{"compound": "Ni substituting for Al at the Σ5 (210)[001] symmetric tilt grain boundary in CsCl-type NiAl", "system": "1.36 solute atoms per nm²", "method": "RPBE", "remark": "not checked against measurements", "segregation energy relative to the equivalent site in bulk NiAl (negative if bound), most stable site [eV]": -0.31}